## Sc₂Ir₅B₄ in #69, V_Ir (q = 0) (site 2 of 3), 33-atom cell, from the pure elements
DFT (PBEsol) results
formation energy E_f: 2.68 eV